Computed values

Task: estimate the DFT (PBEsol) result for La2CoPt3Ge4 (P-4m2) (NM calculation).
Answer: DOS within ~0.4 eV of E_F 0.640 states/eV per atom and total energy with respect to the ferromagnetically initialised solution 93.10 meV per Co atom

Q: What does DFT (r2SCAN) give for HfCoGe (Pnma) (+1% axial strain in the [010] direction)?
A: The DOS within ~0.4 eV of E_F is 0.664 states/eV per atom, the energy relative to the unstrained structure is 0.963 meV atom⁻¹ and the uniaxial stress (tension positive) is 1.987 GPa.

Q: What does v2-sregTM give for Ge3Bi2S6 (R3m) (at 0.5 GPa)?
A: The DOS within ~0.4 eV of E_F is 0.203 states/eV per atom.

Task: estimate the vdW-DF2 result for CoFe3N4 (Pc).
Answer: DOS within ~0.4 eV of E_F 0.601 states/eV per atom

Task: estimate the hybrid DFT (HSE06) result for Sc2Cu2S5 (P42/m).
Answer: DOS within ~0.4 eV of E_F 0.233 states/eV per atom

Task: estimate the hybrid DFT (HSE06) result for Rh10SnGe5 (Pm) (+3% biaxial strain in the (001) plane).
Answer: DOS within ~0.4 eV of E_F 0.389 states/eV per atom

Q: What does DFT (r2SCAN) give for Y2Hf3TiRh6 (I4mm)?
A: The DOS within ~0.4 eV of E_F is 0.686 states/eV per atom.

Q: What does DFT (PBEsol) give for ZrTiSi4 (P-1) (+1.5% shear strain between [100] and [010])?
A: The DOS within ~0.4 eV of E_F is 0.288 states/eV per atom, the energy relative to the unstrained structure is 0.954 meV atom⁻¹ and the shear stress τ is 1.368 GPa.